Calculated properties

Task: estimate the HSE06 result for Be on the Si site complexed with vanadium on the Si site in 4H-silicon carbide (space group P63mc, hexagonal) (minimum-energy configuration at every charge state) (remark: not checked against measurements).
Answer: Fermi level above EV at which the stable charge state changes between -1 and -2, for a hydrostatic volume change of -1.5% 2.029 eV, Fermi level above EV at which the stable charge state changes between -1 and -2, for a hydrostatic volume change of +1.5% 1.936 eV, (-1/-2) charge transition level above the VBM at -2% biaxial strain in the (001) plane 2.048 eV, (-1/-2) charge transition level above the VBM at +2% biaxial strain in the (001) plane 1.752 eV, ε(-1/-2) − E_VBM for the lowest-energy orientation under [100] uniaxial stress at -1% strain 1.950 eV and ε(-1/-2) − E_VBM for the lowest-energy orientation under [100] uniaxial stress at +1% strain 1.932 eV